Computed values

FrInTe₂ (#194) by hybrid DFT (HSE06) -> lowest optical phonon frequency at Γ (imaginary shown as negative) 23.39 cm-1
In₃Ga₂As₅ (#119), on the lattice of In3Ga2P5 by DFT (r2SCAN) -> computed direct gap E_g,dir 0.868 eV
Cu2ZrSe3 (C2/m) by DFT-PBEsol (remark: without LO-TO splitting) -> top zone-centre optical mode 273 cm-1
Nb2WMo (Cmm2) by HISS -> computed bandgap energy 0.00 eV
RuAl₂ (#139), +0.75% uniaxial strain along [001] by N12 -> lowest optical phonon frequency at Γ (imaginary shown as negative) 232.1 cm-1
KHI₂ (#140), +1.5% biaxial strain in the (001) plane by hybrid DFT (HSE06) -> lowest optical phonon frequency at Γ (imaginary shown as negative) 24.87 cm-1
Sn₄SeTe₃ (#166) by MACE-MPA-0 (machine-learned potential) -> mean atomic volume 31.3 Å³ per atom
GeP2 (Pa-3) by DFT (r2SCAN) -> DOS near E_F (about ±0.4 eV) 0.224 states/eV per atom
NiAs-type scandium monotelluride, +1% biaxial strain in the (11-20) plane by OFR2 -> mean atomic volume 25.2 Å³ per atom
Cu₃Ag (#65) by DFT (LDA) -> DOS near E_F (about ±0.2 eV) 0.284 states/eV per atom, Fermi velocity averaged over the Fermi surface 9.940 10⁵ m/s
Ti₄PdAg₃ (#123) by MACE-MPA-0 (machine-learned potential) (remark: without LO-TO splitting) -> top zone-centre optical mode 227 cm-1
Li₃Lu₂ScSe₆ (#162) by DFT-PBEsol -> mean atomic volume 20.9 Å³ per atom
Ti₁₀CdIn (#12), -3% uniaxial strain along [100], other dimensions held by DFT (r2SCAN) (remark: without LO-TO splitting) -> top zone-centre optical mode 277 cm-1
CdAc2O4 (I4/mmm) by DFT (r2SCAN) -> ΔH_f -2.74 eV per atom
IrPt (#51), on the lattice of CoPt by r2SCAN-L (remark: doubtful) -> Fermi velocity averaged over the Fermi surface 3.234 10⁵ m/s
TaNb2MoCo2 (Fmm2) by rVV10 -> ΔH_f -0.15 eV per atom
Mg₃GaC (#221) by DFT-PBEsol -> ρ(300 K) 12.2 μΩ·cm
Sc₄Ru (#87) by hybrid DFT (HSE06) -> ΔH_f -0.38 eV per atom
TiSiTa₂C₄ (#10) by hybrid DFT (HSE06) -> DOS near E_F (about ±0.2 eV) 0.258 states/eV per atom
SrIn₂I₄ (#12) by DFT-PBEsol -> static relative permittivity 13.8
Hf₂SnS₄Se₂ (#164) by HSE06+D3 (remark: without LO-TO splitting) -> top zone-centre optical mode 328 cm-1
SnSi5C6 (P-4m2) by DFT-PBEsol (remark: doubtful) -> harmonic mean of the directional hole effective masses 0.571 m_e
TiNbW₂N₄ (#25) by MACE-MPA-0 (machine-learned potential) -> B_0 379 GPa
α-PbO2-type germania, +3% shear strain between [010] and [100] by rigid-ion Morse (force field) -> strain energy 3.173 meV/atom, shear stress σ_s 3.613 GPa